First-principles data

alpha-IrV, uniaxially strained by -1.5% along [100], zero transverse strain; revTPSS; average electron speed at the Fermi level 2.904 10⁵ m/s
NiPtTiZn [I-4m2, #119], ε_[100] = -1.5%, uniaxial; DFT-PBEsol; average electron speed at the Fermi level 1.545 10⁵ m/s; strain-induced change in total energy 0.627 meV atom⁻¹; uniaxial stress (+ tensile, − compressive) -1.061 GPa
ordered TaSi₀.₅Ge₀.₅ [Amm2, #38]; DFT-PBEsol (remark: doubtful); average electron speed at the Fermi level 4.506 10⁵ m/s
PtSr₂Zn [P4/mmm, #123]; DFT-PBEsol (remark: doubtful); average electron speed at the Fermi level 5.283 10⁵ m/s
PtRh [P4/mmm, #123]; DFT-PBEsol (remark: doubtful); average electron speed at the Fermi level 3.973 10⁵ m/s
ordered W₀.₅Mo₀.₅Rh [Pmm2, #25]; rSCAN (remark: doubtful); average electron speed at the Fermi level 5.180 10⁵ m/s
NbRuTaW [F-43m, #216]; AM05 (remark: doubtful); average electron speed at the Fermi level 3.097 10⁵ m/s
Ag₂AlSn [P4/mmm, #123]; DFT (LDA) (remark: doubtful); average electron speed at the Fermi level 10.87 10⁵ m/s
BaZn₃ [P4/mmm, #123]; LDA+SOC (remark: doubtful); average electron speed at the Fermi level 5.070 10⁵ m/s
InLa₂Si [P4/mmm, #123], same cell size and shape as La₂InGa; r²SCAN+D3(BJ) (remark: doubtful); average electron speed at the Fermi level 3.437 10⁵ m/s
MnNb₂V [Fm-3m, #225]; hybrid DFT (HSE06); average electron speed at the Fermi level 4.733 10⁵ m/s; C11 315.8 GPa; C12 163.2 GPa; C44 -12.44 GPa
CV₂ [P-3m1, #164], ε_[11-20] = -1.2%, uniaxial; HISS (remark: doubtful); average electron speed at the Fermi level 3.562 10⁵ m/s
CaPt₂Y [P4/mmm, #123], ε_[001] = +0.75%, uniaxial; DFT (r2SCAN) (remark: doubtful); average electron speed at the Fermi level 7.137 10⁵ m/s
V2MoFe [Fm-3m]; hybrid DFT (HSE06) (remark: doubtful); average electron speed at the Fermi level 3.548 10⁵ m/s
MoCu2Al [P2/m], on the lattice of TiCu2Al; DFT-PBEsol (remark: doubtful); average electron speed at the Fermi level 3.527 10⁵ m/s
Zn3Al [Cmmm]; vdW-DF-cx; average electron speed at the Fermi level 13.71 10⁵ m/s
L12 Pd₃Pt; SCAN (remark: doubtful); average electron speed at the Fermi level 2.680 10⁵ m/s
Sc2CuGa [P4/mmm]; r²SCAN+rVV10 (remark: doubtful); average electron speed at the Fermi level 3.612 10⁵ m/s
AlMgPt₂ [P4/mmm, #123]; BEEF-vdW (remark: doubtful); average electron speed at the Fermi level 6.946 10⁵ m/s
ordered In₀.₅Al₀.₅Sb [P4/mmm, #123]; optB88-vdW (remark: doubtful); average electron speed at the Fermi level 7.999 10⁵ m/s
Si₂TaZn [P4/mmm, #123]; hybrid DFT (HSE06) (remark: doubtful); average electron speed at the Fermi level 6.083 10⁵ m/s
CuGaSe₂ [P3m1, #156]; optB88-vdW (remark: doubtful); average electron speed at the Fermi level 2.411 10⁵ m/s
AgZn₃ [I4/mmm, #139]; optB86b-vdW (remark: doubtful); average electron speed at the Fermi level 9.991 10⁵ m/s
LuSi [Cmcm, #63], same cell size and shape as HfSi; LAK (remark: doubtful); average electron speed at the Fermi level 4.911 10⁵ m/s
P₂TaV [P-3m1, #164], same cell size and shape as VWP₂; HSEsol (remark: doubtful); average electron speed at the Fermi level 3.594 10⁵ m/s
InSn [P4/mmm, #123]; hybrid DFT (HSE06) (remark: doubtful); average electron speed at the Fermi level 12.44 10⁵ m/s
Mg2ZnIn [Cmmm]; DFT-PBEsol; average electron speed at the Fermi level 10.91 10⁵ m/s; VRH shear modulus G 19.75 GPa; Young's modulus (Voigt–Reuss–Hill average) 52.20 GPa; isotropically averaged Drude plasma energy 8.956 eV; (ρλ)_avg over directions 8.149 10⁻¹⁶ Ω m²; polycrystalline Poisson's ratio ν (Hill average) 0.321
Sc2PtAg [P4/mmm]; OFR2; average electron speed at the Fermi level 5.494 10⁵ m/s
BaMgPdSr [R3m, #160]; hybrid DFT (HSE06) (remark: doubtful); average electron speed at the Fermi level 3.984 10⁵ m/s
Pd₂TaZn [P4/mmm, #123]; LDA (VWN) (remark: doubtful); average electron speed at the Fermi level 5.464 10⁵ m/s
B2 MnPd [Pm-3m, #221]; DFT (LDA) (remark: not the ground state; doubtful); average electron speed at the Fermi level 4.297 10⁵ m/s
Au₂Sn [I4/mmm, #139]; DFT (r2SCAN) (remark: doubtful); average electron speed at the Fermi level 10.88 10⁵ m/s